An ultrathin sheet of Fe2SbPSe6 (both in-plane lattice constants changed by +1.5%) was studied in DFT (PBEsol) (remark: doubtful), where its E_vac − EF equals 4.55 eV.
An ultrathin sheet of MoWO6 (both in-plane lattice constants changed by +3%) was studied in DFT (PBEsol) (remark: doubtful), where its E_vac − EF equals 7.91 eV.